DFT results

According to r2SCAN+rVV10 shifted to the HSE06 gap, PbSnBr4 (space group C2/m) has a direct optical absorption onset E_onset at 1 μm⁻¹ of 3.14 eV, a computed energy difference ΔE (absorption onset minus band gap) of 0.44 eV, a direct optical absorption onset E_onset at 10 μm⁻¹ of 3.89 eV, an α at 589 nm (direct transitions only) of 0.00 per μm and a limiting efficiency of a 0.5-micrometre-thick solar cell based on the direct absorption spectrum of 3.6 %.
According to r2SCAN+U, AgZnNiF6 (space group C2/c) has a m_e* of 2.60 m_0.
At the r2SCAN+U level, KMgPuBr6 (space group P-31c) shows a K 3p orbital occupancy per atom of 6.0, an occupied K 3p band centre relative to the VBM of -12.76 eV, a Pu 6d orbital occupancy per atom of 1.8, a Pu 5f orbital occupancy per atom of 5.2, an occupied Pu 5f band centre relative to the VBM of -0.58 eV and a Br 4p orbital occupancy per atom of 5.5.
According to r²SCAN, Zr2MoRu (space group P4/mmm) has a nearest-neighbour bond length d(Zr–Ru) of 2.84 angstrom and a nearest-neighbour bond length d(Zr–Mo) of 2.87 angstrom.
At the r²SCAN level, Mg6Pd5Sb (space group Immm) shows a DOS at the Fermi level (SOC included) of 0.29 per eV per atom.
At the r²SCAN level, CaMgZn11 (space group C2/m) shows an incompressibility of 73 GPa.
At the r²SCAN level, LaYCo2Sn2C (space group Cm) shows an average volume per atom of 20 Å³ per atom.
At the r²SCAN level, SrGa2GeO6 (space group C2/c) shows an absolute value of eQV_zz/h at the gallium nucleus of 36.3 MHz, a maximum gallium nuclear quadrupole resonance (NQR) frequency of 20.0 MHz, an electric field gradient V_zz at Ge of 3.44 ×10²¹ V/m², an asymmetry parameter η of the Ge EFG tensor of 0.68, an absolute value of eQV_zz/h at the germanium nucleus of 16.3 MHz and a maximum germanium nuclear quadrupole resonance (NQR) frequency of 2.62 MHz.
According to r2SCAN+rVV10, CsPuGeSe3 (space group P2_1/m) has a magnetic moment per atom of 0.8 Bohr magnetons per atom.
According to r2SCAN+rVV10, Ba4IrAuI2 (space group P2/m) has a mean imaginary part of the interband dielectric function from 800 to 2500 nm of 3.8.
At the r²SCAN level, Na3TbEr2S6 (space group C2/m) shows an effective mass of holes in the a direction of 0.74 m_0, a hole effective mass along the b axis of 0.74 m_0 and a hole effective mass perpendicular to the ab plane of 3.0 m_0.
According to r²SCAN, Hf2Ga5 (space group P4/mbm) has a spectral width of the indefinite-permittivity range of 0.00 eV and a mean imaginary part of the interband dielectric function from 800 to 2500 nm of 42.
According to r²SCAN, TbLuCu2O2Se2 (space group P4mm) has a m_e* of 0.26 m_0.
According to r²SCAN, Sc8P3NS3 (space group R-3m) has a real part of the dielectric constant at a wavelength of 633 nm of 2.1 and an imaginary part of the dielectric function at 633 nm of 5.0.
According to r²SCAN, La2ScPt4Zn3 (space group P-4m2) has a mean La Bader volume of 21.5 Å^3, a mean Sc Bader volume of 11.3 Å^3, a mean Pt Bader volume of 25.4 Å^3 and a mean Zn Bader volume of 14.3 Å^3.
According to HSE, tetragonal spinel manganese orthotitanate has a computed energy band gap of 2.8 eV.